Simulation summary

DFT-PBEsol run on Co4Ni5Pt (Amm2) finished: enthalpy of formation = -0.02 eV per atom
SCAN+rVV10 run on alpha-diplatinum silicide, +3.6% biaxial strain in the (100) plane, other dimensions held finished: electronic density of states near the Fermi level (within about 0.2 eV) = 0.247 states/eV per atom, average Fermi velocity = 10.74 10⁵ m/s, strain energy = 56.96 meV per atom, average in-plane stress (σ_xx + σ_yy)/2 (tensile > 0) = 15.58 GPa
EAM (force field) run on TiPt9Cu2 (I4/mmm), I4/mmm order with 67% unlike pairs finished: G_VRH = 70.58 GPa, E_VRH = 194.0 GPa, highest Γ-point phonon frequency of the simulation cell = 267.7 cm-1, relative energy vs. P4/mmm ordering = -1.123 meV per atom, ν (Hill average) = 0.374, longitudinal wave speed c_L in a polycrystal = 4.355 km/s
DFT-PBEsol run on MoNi7 (Fm-3m), -4.5% biaxial strain in the (001) plane, other dimensions held (remark: doubtful: the average over energy may be far from the value at the Fermi level itself, and can even change the other way) finished: electronic density of states near the Fermi level (within about 0.2 eV) = 1.247 states/eV per atom
DFT-PBEsol run on copper germanium selenide (Cu2GeSe3) (Cmc2_1), -1.5% biaxial strain in the (010) plane, other dimensions held finished: strain energy = 5.309 meV per atom, average in-plane stress (σ_xx + σ_yy)/2 (tensile > 0) = -2.650 GPa
HISS run on Ti2TaNbCo2Al10 (I4/mmm) finished: computed band gap = 0.00 eV
DFT-r2SCAN run on CuSnBi (R-3m), at 3 GPa (remark: doubtful) finished: electronic density of states near the Fermi level (within about 0.2 eV) = 0.357 states/eV per atom
DFT-PBEsol run on CuSn2Sb3 (Cm), +0.5% biaxial strain in the (001) plane finished: computed band gap = 0.00 eV
MACE-MPA-0 (machine-learned potential) run on Sc6RuTe2 (P-62m), -2.25% uniaxial strain along [1-100] finished: strain energy = 2.076 meV per atom, σ (uniaxial, tension positive) = -1.354 GPa
mBEEF run on PbCd2SnSe4 (Pmmm) finished: V/N = 25.8 A^3/atom
DFT-HSE06 run on Ba3SrMg2Si4O14 (Cm), +2% uniaxial strain along [010] finished: V/N = 15.0 A^3/atom
DFT-r2SCAN run on Pt7Cu (Fm-3m), -2% uniaxial strain along [111] finished: electronic density of states near the Fermi level (within about 0.2 eV) = 1.166 states/eV per atom, strain energy = 4.790 meV per atom, σ (uniaxial, tension positive) = -5.239 GPa